Relaxed structures from a DFT study of the aqueous cleavage of the Si-O bond of Si(OH)2-O in the ring Si(OH)2O(SiH2O)4 (a cluster model of SiO2) by F⁻ with NH4⁺; 3 further explicit waters, its parts already together

They can include metastable forms and fragments. Learned potentials proposed many of the starting structures.

The reactants' complex (1 F, 20 H, 1 N, 10 O and 5 Si atoms, singlet), relaxed in B3LYP-D4 in a continuum of water:
37
pbc="F F F"
O -0.489 0.832 2.588
Si -0.24 1.162 1.027
O -0.47 -0.11 0.024
O -1.321 2.3 0.6
Si -2.345 2.862 -0.546
O -2.672 1.691 -1.643
Si -2.059 0.724 -2.815
O -0.501 1.123 -3.106
Si 1.112 0.893 -3.015
O 1.743 1.831 -1.834
Si 2.388 2.073 -0.351
O 1.278 1.732 0.806
F 0.594 -1.236 3.518
N -0.458 -3.035 1.877
O 2.817 -1.237 2.166
O -2.651 -1.672 0.598
O 1.476 -1.901 -0.076
H -0.05 0.013 2.992
H 0.26 -0.789 -0.062
H -3.614 3.238 0.103
H -1.708 4.012 -1.222
H -2.828 0.975 -4.05
H -2.165 -0.687 -2.397
H 1.7 1.328 -4.296
H 1.4 -0.529 -2.734
H 3.55 1.18 -0.162
H 2.765 3.495 -0.243
H -0.077 -2.357 2.597
H 0.225 -3.101 1.11
H -0.607 -3.959 2.293
H -1.35 -2.671 1.483
H 2.005 -1.198 2.745
H 3.17 -0.334 2.158
H -3.018 -2.087 -0.197
H -1.952 -1.061 0.269
H 2.013 -1.857 -0.881
H 2.078 -1.643 0.674

The products' complex (1 F, 20 H, 1 N, 10 O and 5 Si atoms, singlet), relaxed in B3LYP-D4 in a continuum of water:
37
pbc="F F F"
O 1.606 -1.112 -1.013
Si 0.723 -0.269 -2.012
O -0.895 -0.458 -1.901
O 1.093 1.329 -1.936
Si 0.612 2.848 -2.282
O -0.96 3.069 -1.87
Si -2.195 2.684 -0.868
O -1.619 2.017 0.513
Si -0.651 2.223 1.817
O 0.909 2.319 1.341
Si 2.397 1.613 1.307
O 2.294 -0.009 1.151
F 1.026 -0.669 -3.56
N 0.328 -1.812 2.134
O -1.917 -1.292 0.457
O 0.973 -3.476 -0.098
O -1.709 -3.903 -0.208
H 2.049 -0.435 0.235
H -1.283 -0.699 -1.022
H 1.456 3.782 -1.514
H 0.719 3.094 -3.736
H -3.082 1.701 -1.513
H -2.913 3.935 -0.546
H -0.844 1.056 2.7
H -1.007 3.49 2.489
H 3.059 1.879 2.604
H 3.141 2.23 0.191
H 0.209 -2.021 3.129
H 0.633 -2.653 1.61
H -0.569 -1.496 1.711
H 1.05 -1.076 1.993
H -2.798 -0.976 0.706
H -2.013 -2.254 0.228
H 1.647 -4.125 -0.344
H 1.244 -2.601 -0.524
H -1.992 -4.095 -1.115
H -0.721 -3.837 -0.253

An intermediate (1 F, 20 H, 1 N, 10 O and 5 Si atoms, singlet), relaxed in B3LYP-D4 in a continuum of water:
37
pbc="F F F"
O 0.83 0.044 -0.504
Si 0.009 -1.045 0.488
O -0.986 -2.256 -0.124
O 0.276 -0.948 2.137
Si 1.48 -1.284 3.179
O 2.872 -0.528 2.732
Si 3.485 0.731 1.886
O 2.443 1.986 1.906
Si 1.185 2.899 1.399
O -0.232 2.24 1.853
Si -1.562 1.293 1.671
O -1.337 0.089 0.598
F 1.329 -2.156 0.312
N -1.732 -0.474 -3.379
O -3.447 -0.065 -1.172
O -0.23 1.689 -2.362
O -0.429 -2.936 -2.732
H 0.177 1.143 -1.642
H -1.922 -2.016 -0.161
H 1.068 -0.765 4.501
H 1.768 -2.731 3.255
H 4.732 1.154 2.552
H 3.734 0.31 0.491
H 1.304 4.206 2.078
H 1.246 3.054 -0.068
H -1.922 0.793 3.015
H -2.655 2.143 1.145
H -1.101 0.337 -3.193
H -0.564 -2.786 -1.765
H -2.119 -0.416 -4.325
H -1.208 -1.368 -3.259
H -4.021 -0.768 -0.834
H -2.496 -0.429 -2.669
H -2.71 0.003 -0.518
H 0.517 2.095 -2.825
H 0.533 -2.949 -2.851
H 1.682 -0.29 -0.818
